DFT (PBEsol) predicts that Pca21-phase HfO2 doped with 6.25% Y and 3.12% Ti (cation-site basis) and containing 1.56% compensating O vacancies (O-site basis) (mechanically free, single Hf29Y2TiO63 SQS, monodomain, long axis as 1, polarization as 3, sign of P taken from the fluorite reference) (remark: not checked against measurements) has a piezoelectric coefficient e33 of -1.17 C/m², a piezoelectric coefficient e31 of -1.46 C/m², a piezoelectric coefficient e32 of -1.29 C/m², a piezoelectric coefficient e15 of -0.16 C/m² and a piezoelectric coefficient e24 of 0.71 C/m².
r²SCAN+rVV10 predicts that polar orthorhombic (Pca21) HfO2 with W on 12.5% of the cation sites and compensating vacancies on 6.25% of the cation sites (stress-free, one quasi-random Hf26W4O64 cell, single domain, axis 1 the long one and 3 along the polarization as counted from fluorite) (remark: not checked against measurements) has a piezoelectric coefficient e33 of -1.79 C/m², a piezoelectric coefficient e31 of -3.12 C/m², a piezoelectric coefficient e32 of -2.09 C/m², a piezoelectric coefficient e15 of -0.65 C/m² and a piezoelectric coefficient e24 of 0.41 C/m².
DFT (PBEsol) predicts that wurtzite ZnO containing 16.7 at.% magnesium relative to total cations ((0001) layer biaxially strained by +1%, one quasi-random Zn40Mg8O48 structure, one polar domain) (remark: not checked against measurements) has a piezoelectric coefficient e33 of 1.46 C/m², a piezoelectric coefficient e31 of -0.57 C/m², a piezoelectric coefficient e15 of -0.44 C/m² and an e31,f of -1.38 C/m².
r²SCAN+rVV10 gives wurtzite ZnO containing 25 at.% magnesium relative to total cations (zero stress, single Zn36Mg12O48 SQS, monodomain state) (remark: not checked against measurements) a piezoelectric coefficient e33 of 1.41 C/m², a piezoelectric coefficient e31 of -0.66 C/m², a piezoelectric coefficient e15 of -0.50 C/m² and an e31,f of -1.43 C/m².